When monoclinic Sn5CdTe6 (C2/m) is calculated with r2SCAN meta-GGA, the calculated band gap is 0.00 eV.
We ran DFT-LDA on Ca2Pb4Te3Se3 (Pmmm) and found that its calculated band gap is 0.70 eV.
We ran AM05 on hexagonal Zr6Al2P (P-62m) and found that its calculated band gap is 0.00 eV.
When the (1 1 0) facet of cubic Fr2TlAlF6 (Fm-3m) (6.4 Å film) is calculated with HSE06 hybrid DFT, the calculated band gap is 6.07 eV.